1. gas-phase reaction Si(NSi2H6)(OMe)3 → Si(OMe)3 + NSi2H6, NSi2H6: disilylamido: a collision-limit estimate on ωB97M(2)//PBE0-D3(BJ) (remark: not checked against measurements) log10 of an upper bound on the high-pressure rate constant in s⁻¹ (200 °C) -37.2, log10 of an upper bound on the high-pressure rate constant in s⁻¹ (300 °C) -27.2, log10 of an upper bound on the high-pressure rate constant in s⁻¹ (400 °C) -20.1
2. gas-phase reaction Ir(hfac)(chd) → Ir(hfac) + chd, chd: 1,3-cyclohexadiene, hfac: hexafluoroacetylacetonato: a collision-limit estimate on PBE0-D3(BJ) (remark: not checked against measurements) log10 of an upper bound on the high-pressure rate constant in s⁻¹ (200 °C) -26.1, log10 of an upper bound on the high-pressure rate constant in s⁻¹ (300 °C) -18.0, log10 of an upper bound on the high-pressure rate constant in s⁻¹ (400 °C) -12.3
3. gas-phase reaction YCl2I → YCl2 + I: a collision-limit estimate on PBE0-D3(BJ) (remark: not checked against measurements) log10 of an upper bound on the high-pressure rate constant in s⁻¹ (200 °C) -24.2, log10 of an upper bound on the high-pressure rate constant in s⁻¹ (300 °C) -17.1, log10 of an upper bound on the high-pressure rate constant in s⁻¹ (400 °C) -12.2
4. the gas-phase reaction GaMe2(OAc) → GaMe2 + OAc: a collision-limit estimate on ωB97M-V//PBE0-D3(BJ) (remark: not checked against measurements) log10 of an upper bound on the high-pressure rate constant in s⁻¹ (200 °C) -34.8, log10 of an upper bound on the high-pressure rate constant in s⁻¹ (300 °C) -25.3, log10 of an upper bound on the high-pressure rate constant in s⁻¹ (400 °C) -18.6
5. gas-phase reaction WCl5(CO) → WCl5 + CO: a collision-limit estimate on ωB97M-V//PBE0-D3(BJ) (remark: not checked against measurements; spin-orbit coupling is treated only roughly; at the collision or kT/h limit) log10 of an upper bound on the high-pressure rate constant in s⁻¹ (200 °C) 13.0, log10 of an upper bound on the high-pressure rate constant in s⁻¹ (300 °C) 13.1, log10 of an upper bound on the high-pressure rate constant in s⁻¹ (400 °C) 13.1
6. gas-phase reaction WF2(OH)4 → WF2(OH)3 + OH: a collision-limit estimate on r²SCAN-D4//PBE0-D3(BJ) (remark: not checked against measurements) log10 of an upper bound on the high-pressure rate constant in s⁻¹ (200 °C) -23.1, log10 of an upper bound on the high-pressure rate constant in s⁻¹ (300 °C) -15.9, log10 of an upper bound on the high-pressure rate constant in s⁻¹ (400 °C) -10.9
7. gas-phase reaction Hf(NMe2)3(O2CH) → Hf(NMe2)3 + O2CH: a collision-limit estimate on PBE0-D3(BJ) (remark: not checked against measurements; the functionals disagree widely) log10 of an upper bound on the high-pressure rate constant in s⁻¹ (200 °C) -40.1, log10 of an upper bound on the high-pressure rate constant in s⁻¹ (300 °C) -29.7, log10 of an upper bound on the high-pressure rate constant in s⁻¹ (400 °C) -22.4
8. gas-phase reaction SnH2(CO) → SnH2 + CO: a collision-limit estimate on CCSD(T)//PBE0-D3(BJ) (remark: not checked against measurements) log10 of an upper bound on the high-pressure rate constant in s⁻¹ (200 °C) 12.2, log10 of an upper bound on the high-pressure rate constant in s⁻¹ (300 °C) 12.8
9. gas-phase reaction Mg(acac)2(NH3) → Mg(acac)2 + NH3, acac: acetylacetonato: a collision-limit estimate on PBE0-D3(BJ) (remark: not checked against measurements) log10 of an upper bound on the high-pressure rate constant in s⁻¹ (200 °C) 10.4, log10 of an upper bound on the high-pressure rate constant in s⁻¹ (300 °C) 11.4, log10 of an upper bound on the high-pressure rate constant in s⁻¹ (400 °C) 12.1
10. gas-phase reaction AlMe(NH2)2 → Al(NH2)2 + Me: a collision-limit estimate on r²SCAN-D4//PBE0-D3(BJ) (remark: not checked against measurements) log10 of an upper bound on the high-pressure rate constant in s⁻¹ (200 °C) -18.2, log10 of an upper bound on the high-pressure rate constant in s⁻¹ (300 °C) -11.8, log10 of an upper bound on the high-pressure rate constant in s⁻¹ (400 °C) -7.4
11. the gas-phase reaction NiCl2(C2H4) → NiCl2 + C2H4: a collision-limit estimate on ωB97M-V//PBE0-D3(BJ) (remark: not checked against measurements) log10 of an upper bound on the high-pressure rate constant in s⁻¹ (200 °C) 10.1, log10 of an upper bound on the high-pressure rate constant in s⁻¹ (300 °C) 11.1, log10 of an upper bound on the high-pressure rate constant in s⁻¹ (400 °C) 11.9
12. gas-phase reaction GeMe3(OH) → GeMe2(OH) + Me: a collision-limit estimate on PBE0-D3(BJ) (remark: not checked against measurements) log10 of an upper bound on the high-pressure rate constant in s⁻¹ (200 °C) -17.3, log10 of an upper bound on the high-pressure rate constant in s⁻¹ (300 °C) -11.0, log10 of an upper bound on the high-pressure rate constant in s⁻¹ (400 °C) -6.7
13. gas-phase reaction [Pb(OEt)2]2 → 2 Pb(OEt)2: a collision-limit estimate on PBE0-D3(BJ) (remark: not checked against measurements) log10 of an upper bound on the high-pressure rate constant in s⁻¹ (200 °C) 1.1, log10 of an upper bound on the high-pressure rate constant in s⁻¹ (300 °C) 4.3, log10 of an upper bound on the high-pressure rate constant in s⁻¹ (400 °C) 6.6
14. the gas-phase reaction BBr3(NH2Me) → BBr3 + MeNH2: a collision-limit estimate on ωB97M(2)//PBE0-D3(BJ) (remark: not checked against measurements) log10 of an upper bound on the high-pressure rate constant in s⁻¹ (200 °C) 3.0, log10 of an upper bound on the high-pressure rate constant in s⁻¹ (300 °C) 5.7, log10 of an upper bound on the high-pressure rate constant in s⁻¹ (400 °C) 7.6
15. gas-phase reaction SeMeBr → SeMe + Br: a collision-limit estimate on r²SCAN-D4//PBE0-D3(BJ) (remark: not checked against measurements) log10 of an upper bound on the high-pressure rate constant in s⁻¹ (200 °C) -8.2, log10 of an upper bound on the high-pressure rate constant in s⁻¹ (300 °C) -4.0, log10 of an upper bound on the high-pressure rate constant in s⁻¹ (400 °C) -1.1
16. gas-phase reaction CrO2(OH)2 → CrO2(OH) + OH: a collision-limit estimate on ωB97M-V//PBE0-D3(BJ) (remark: not checked against measurements; unsure, as CCSD(T) disagrees) log10 of an upper bound on the high-pressure rate constant in s⁻¹ (200 °C) -15.4, log10 of an upper bound on the high-pressure rate constant in s⁻¹ (300 °C) -9.5, log10 of an upper bound on the high-pressure rate constant in s⁻¹ (400 °C) -5.3
17. gas-phase reaction BMe2(O2CH) → BMe2 + O2CH: a collision-limit estimate on ωB97M-V//PBE0-D3(BJ) (remark: not checked against measurements) log10 of an upper bound on the high-pressure rate constant in s⁻¹ (200 °C) -41.4, log10 of an upper bound on the high-pressure rate constant in s⁻¹ (300 °C) -30.6, log10 of an upper bound on the high-pressure rate constant in s⁻¹ (400 °C) -23.0
18. gas-phase reaction BH2Et → BHEt + H: a collision-limit estimate on ωB97M-V//PBE0-D3(BJ) (remark: not checked against measurements) log10 of an upper bound on the high-pressure rate constant in s⁻¹ (200 °C) -31.6, log10 of an upper bound on the high-pressure rate constant in s⁻¹ (300 °C) -23.1, log10 of an upper bound on the high-pressure rate constant in s⁻¹ (400 °C) -17.1
19. gas-phase reaction GaH2(OtBu) → GaH2 + OtBu: a collision-limit estimate on r²SCAN-D4//PBE0-D3(BJ) (remark: not checked against measurements) log10 of an upper bound on the high-pressure rate constant in s⁻¹ (200 °C) -23.0, log10 of an upper bound on the high-pressure rate constant in s⁻¹ (300 °C) -15.7, log10 of an upper bound on the high-pressure rate constant in s⁻¹ (400 °C) -10.7
20. gas-phase reaction SnH3I → SnH2I + H: a collision-limit estimate on r²SCAN-D4//PBE0-D3(BJ) (remark: not checked against measurements) log10 of an upper bound on the high-pressure rate constant in s⁻¹ (200 °C) -15.0, log10 of an upper bound on the high-pressure rate constant in s⁻¹ (300 °C) -9.4, log10 of an upper bound on the high-pressure rate constant in s⁻¹ (400 °C) -5.5
21. gas-phase reaction Se(nPr)Cl → SeCl + nPr: a collision-limit estimate on ωB97M(2)//PBE0-D3(BJ) (remark: not checked against measurements) log10 of an upper bound on the high-pressure rate constant in s⁻¹ (200 °C) -10.6, log10 of an upper bound on the high-pressure rate constant in s⁻¹ (300 °C) -5.5, log10 of an upper bound on the high-pressure rate constant in s⁻¹ (400 °C) -1.9
22. the gas-phase reaction InH3 → InH2 + H: a collision-limit estimate on ωB97M(2)//PBE0-D3(BJ) (remark: not checked against measurements) log10 of an upper bound on the high-pressure rate constant in s⁻¹ (200 °C) -16.4, log10 of an upper bound on the high-pressure rate constant in s⁻¹ (300 °C) -10.6, log10 of an upper bound on the high-pressure rate constant in s⁻¹ (400 °C) -6.5
23. gas-phase reaction AlBr → Al + Br: a collision-limit estimate on PBE0-D3(BJ) (remark: not checked against measurements) log10 of an upper bound on the high-pressure rate constant in s⁻¹ (200 °C) -32.5, log10 of an upper bound on the high-pressure rate constant in s⁻¹ (300 °C) -24.2, log10 of an upper bound on the high-pressure rate constant in s⁻¹ (400 °C) -18.4
24. gas-phase reaction Ge(NCO)4 → Ge(NCO)3 + NCO: a collision-limit estimate on ωB97M(2)//PBE0-D3(BJ) (remark: not checked against measurements) log10 of an upper bound on the high-pressure rate constant in s⁻¹ (200 °C) -25.8, log10 of an upper bound on the high-pressure rate constant in s⁻¹ (300 °C) -17.8, log10 of an upper bound on the high-pressure rate constant in s⁻¹ (400 °C) -12.2